{"formula": "Ca3Ni7Si2", "sg": "C2/m", "xc": "PBEsol", "near-Fermi-level density of states (DOS, window half-width ≈ 0.4 eV) [states/eV per atom]": 0.572}
{"formula": "Mn4Co8Al2SnSi", "sg": "C2/m", "xc": "HSE06", "remark": "doubtful", "alloy formation enthalpy from the R3̄m parent compounds Mn₂Co₄AlSn and Mn₂Co₄AlSi [meV per atom]": 3.037}
{"formula": "SrTa2O6", "sg": "P-31m", "case": "(10-11) surface, 10.4 Å film", "xc": "PBEsol", "electron affinity χ [eV]": 2.87}
{"formula": "Ta₃NbMoS₁₀ (tantalum niobium molybdenum sulfide)", "sg": "R3m, rhombohedral", "case": "neutral S-site vacancy (site 6 of 10), 45-atom supercell, elemental reference states", "xc": "rVV10", "formation energy E_f [eV]": 2.84}
{"formula": "TaNbC2", "sg": "R3m", "case": "(11-20) surface, 6.2 Å film", "xc": "N12", "remark": "doubtful: it includes the strain energy of another functional's geometry", "surface energy γ [J/m^2]": 3.46}
{"formula": "(0 1 0)-oriented In₃Al₂As₄Sb surface", "sg": "Imm2, orthorhombic", "case": "t_film = 8.5 Å", "xc": "WC", "electron affinity χ [eV]": 3.91}
{"formula": "La₄Sn₂O (lanthanum tin oxide)", "sg": "I4/mmm, tetragonal", "xc": "HSE06", "calculated bandgap [eV]": 0.00}
{"formula": "hcp Fe", "sg": "P63/mmc", "case": "Cu substituting for Fe, 1 in 36", "xc": "optB86b-vdW", "remark": "doubtful: the cells may be in different spin or electronic states, so their differences needn't come from the stated change", "cell spin magnetic moment [μB]": 0.088}